Mn3AlC (Pm-3m), (110) surface, ending in half a plane of Mn over MnAlC by r2SCAN => outer atoms move out from slab middle (Mn) -0.17 Å
tetragonal LuPt$_2$Si$_2$ (P4/nmm, no. 129), (112) slab, top layer PtSi, then Lu$_2$Pt$_2$Si$_2$ by r2SCAN => outer atoms move out from slab middle (Si) -0.05 Å, outer atoms move out from slab middle (Pt) -0.27 Å